First-principles data

Crystal  Symmetry  Functional  Longitudinal sound velocity v_l (polycrystalline) [km/s]  Polycrystalline transverse sound velocity [km/s]  Θ_D (elastic) [K]
calcium cadmium copper oxide CaCdCu₄O₆  Pmm2  DFT (PBEsol)  4.447  2.182  319.4
SiC₃N₄  Pm  DFT (PBEsol)  12.49  7.664  1291
MgZnSiS4  Imma  BEEF-vdW  6.339  3.363  420.9
CsZnCdBO₃Cl₂  R3  DFT-LDA  3.708  1.714  200.9